Simulation summary

In₂SnSe₃ in P2₁/m by rev-vdW-DF2 => theoretical density 6.078 g/cm3, mean distance to the closest neighbouring atom 2.894 angstrom, a-axis length 7.243 angstrom, cell length b 4.195 angstrom, c lattice constant 10.52 angstrom, lattice parameter β (conventional cell) 90.09 degrees
In6GaSb7 in R3 by r2SCAN => theoretical density 5.582 g/cm3, mean distance to the closest neighbouring atom 2.774 angstrom, a-axis length 12.15 angstrom, c lattice constant 11.25 angstrom, Sb-site bond length averaged over the 4 nearest neighbours 2.813 angstrom
Hg₂Zn₂STe₃ in Pmmm by r2SCAN => theoretical density 7.997 g/cm3, mean distance to the closest neighbouring atom 2.794 angstrom, a-axis length 4.057 angstrom, cell length b 5.794 angstrom, c lattice constant 8.364 angstrom, Zn-site bond length averaged over the 6 nearest neighbours 2.920 angstrom
SrCa₃Pt₂Pd in R-3m, R-3m ordering, 50% unlike pairs by r2SCAN => theoretical density 6.688 g/cm3, mean distance to the closest neighbouring atom 3.000 angstrom, a-axis length 4.953 angstrom, c lattice constant 49.39 angstrom
VW₄S₆Se₄ in P3m1 by rVV10 => theoretical density 7.327 g/cm3, mean distance to the closest neighbouring atom 2.482 angstrom, a-axis length 3.303 angstrom, c lattice constant 31.05 angstrom, W-site bond length averaged over the 6 nearest neighbours 2.505 angstrom
Li2Ta2Se3S in P3m1 by PBEsol => theoretical density 7.844 g/cm3, mean distance to the closest neighbouring atom 2.566 angstrom, a-axis length 3.425 angstrom, c lattice constant 13.44 angstrom, Ta-site bond length averaged over the 6 nearest neighbours 2.568 angstrom
Zr₃NiGa₂Al₃ in P-62m by r2SCAN => theoretical density 6.029 g/cm3, mean distance to the closest neighbouring atom 2.599 angstrom, a-axis length 6.662 angstrom, c lattice constant 3.961 angstrom, Zr-site bond length averaged over the 15 nearest neighbours 3.104 angstrom
GeSi₅ in P3m1 by r2SCAN => theoretical density 2.877 g/cm3, mean distance to the closest neighbouring atom 2.365 angstrom, a-axis length 3.853 angstrom, c lattice constant 19.12 angstrom, Ge-site bond length averaged over the 4 nearest neighbours 2.385 angstrom